Calculated properties

At the PBE level, NiGeC [#216] (using the NiSiC cell parameters) shows a total magnetic moment per atom of 0.00 Bohr magnetons per atom.
According to PBE, CoPtCu [#156] (remark: not the ground state) has a total magnetic moment per atom of 0.00 Bohr magnetons per atom.
At the LDA+U level, BaCaVO4 [I4mm] shows a total magnetic moment per atom of 0.14 Bohr magnetons per atom.
According to rev-vdW-DF2, NiBN₂ [#187] (using the FeBN₂ cell parameters) has a total magnetic moment per atom of 0.00 Bohr magnetons per atom.
At the PBE level, Fe₅CoSi₅ [#12] shows a total magnetic moment per atom of 0.51 Bohr magnetons per atom.
At the r2SCAN level, CrFeO₃ [#148] shows a total magnetic moment per atom of 0.40 Bohr magnetons per atom.
According to LDA, Mn₂Al₂PbSi [#99] (FM state) has a total magnetic moment per atom of 0.45 Bohr magnetons per atom.
According to r2SCAN, tetragonal perovskite PbVO₃ (under biaxial strain of +2.25% in the (001) plane, other dimensions fixed) has a total magnetic moment per atom of 0.00 Bohr magnetons per atom.
At the r2SCAN level, Sc₄Ni₃O₆F₆ [#217] shows a total magnetic moment per atom of 0.10 Bohr magnetons per atom.
At the LDA level, Sr₂ZrIrO₆ [#123] (remark: doubtful) shows a total magnetic moment per atom of 0.04 Bohr magnetons per atom.
At the PBE level, IrCoAl₂ [#123] shows a total magnetic moment per atom of 0.06 Bohr magnetons per atom.
According to PBEsol, CaCu₃Os₄O₁₂ [#204] has a total magnetic moment per atom of 0.05 Bohr magnetons per atom.
According to WC, Ti₃VO₈ [#12] has a total magnetic moment per atom of 0.08 Bohr magnetons per atom.
According to r2SCAN, SrTi2ZrO6 [P4/mmm] (at 4 GPa) (remark: doubtful) has a total magnetic moment per atom of 0.00 Bohr magnetons per atom.
At the PBE level, RuCo₃Si₄ [#146] ((0001)-plane biaxial strain: +2%) shows a total magnetic moment per atom of 0.11 Bohr magnetons per atom.
At the PBE+U level, KCrSi₃O₈ [#2] shows a total magnetic moment per atom of 0.23 Bohr magnetons per atom.
According to r2SCAN, Co₃LaB [#221] has a total magnetic moment per atom of 0.18 Bohr magnetons per atom.
According to PBE, Ru₃Ir₂Co [#164] (under uniaxial strain of +1.5% in the [0001] direction) has a total magnetic moment per atom of 0.22 Bohr magnetons per atom.
At the LDA level, SrMnPb₂ [#139] (using the SrMnSn₂ cell parameters) shows a total magnetic moment per atom of 0.67 Bohr magnetons per atom.
At the HSE06 level, BiRuLa₂O₆ [#146] shows a total magnetic moment per atom of 0.10 Bohr magnetons per atom.
According to r2SCAN, Cs2RbCr2F9 [P63/mmc] has a total magnetic moment per atom of 0.00 Bohr magnetons per atom.
According to r2SCAN, WReS₄ [#187] has a total magnetic moment per atom of 0.16 Bohr magnetons per atom.
At the mBJ level, gaspéite (NiCO₃) ((0001)-plane biaxial strain: -0.5%) shows a total magnetic moment per atom of 0.00 Bohr magnetons per atom.
According to LDA, Fe₂IrNi [#10] (remark: not the ground state) has a total magnetic moment per atom of 1.08 Bohr magnetons per atom.